compound & symmetry & system & theory & remark & result & experiment \\
\hline
CoPd₃Ge₂Si₂ & Pm & at 9 GPa & DFT (LDA) & - & mean atomic volume 13.5 Å3/atom & - \\
PdNi₂Si₃ & P4mm & - & MACE-MPA-0 (machine-learned potential) & - & GH 55.23 GPa; modulus of elasticity (Hill average) 148.1 GPa; elastic constant C11 175.6 GPa; elastic constant C12 144.5 GPa; elastic constant C13 114.7 GPa; elastic constant C33 329.2 GPa & - \\
MnPdCo₂ & P4mm & - & optB88-vdW & doubtful: it includes the strain energy of another functional's geometry & formation energy 0.06 eV atom⁻¹ & - \\
CoCu₃ & R3̄m & -4.5% biaxial strain in the (11-20) plane, other dimensions held & DFT-PBEsol & - & D(E) averaged from about 0.2 eV below to about 0.2 eV above EF 0.655 states/eV per atom; mean Fermi velocity ⟨vF⟩ 4.188 10⁵ m/s; spin polarisation near the Fermi level -44.22 %; largest atomic spin magnetic moment 1.318 Bohr magnetons; ΔE vs. the undeformed cell 66.02 meV/atom; mean in-plane stress (negative in compression) -24.04 GPa & - \\
Ba₂Bi₂Te₅ & P3̄m1 & on the lattice of Pb2Bi2Te5 & rVV10 & without LO-TO splitting & ω_max(Γ) 125 cm-1 & - \\
Sr₃ZrHf₂O₉ & P4/mmm & - & DFT-r2SCAN & - & ρ_calc 6.765 g/cm^3; average nearest-neighbor distance ⟨dNN⟩ 2.226 Å; cell parameter a 4.120 Å; length of lattice vector c 12.36 Å; mean Hf-site bond distance (CN = 6) 2.057 Å & - \\
LaScAl₂O₆ & I4̄2m & - & DFT-r2SCAN & - & CBM effective mass 1.31 m_e & - \\
HfTa2MoC4 & R3m & +3% uniaxial strain along [1-100] & DFT-r2SCAN & - & mean lateral strain ε_lat -0.688 % & - \\
Sr₅Ag₄Al & P4/mmm & - & DFT-PBEsol & doubtful & length of lattice vector c 19.63 Å & - \\
ZrNiSn & F4̄3m & on the lattice of ZrPtSn & MACE-MPA-0+D3(BJ) (machine-learned potential) & - & bulk modulus 70 GPa & - \\
Ba₂SrTi₃O₉ & Cmm2 & - & LDA+U & doubtful: this method may have relaxed the cell to another structure than the given one & mean atomic volume 12.2 Å3/atom & - \\
NaLaHfSnO₆ & I4̄ & +1.6% uniaxial strain along [110], other dimensions held & DFT-r2SCAN & doubtful & direction-averaged hole mass mh (harmonic mean) 1.827 m_e & - \\
CoSb₂ & Pnnm & - & MACE-MPA-0 (machine-learned potential) & - & formation energy -0.17 eV atom⁻¹ & CoSb2 (P21/c): formation enthalpy = -13 kcal/mol (single crystal, 298 K) \\
ordered AgCl₀.₈Br₀.₂ & I4/mmm & - & PET-OMat-S (machine-learned potential) & without LO-TO splitting & ω_max(Γ) 175 cm-1 & - \\
CoNi₃Si₈ & P4/mmm & - & DFT (LDA) & - & mean atomic volume 12.5 Å3/atom & - \\
Ta₃Nb₄Ru₇ & P4mm & - & PET-OMat-S (machine-learned potential) & - & bulk modulus 220 GPa & - \\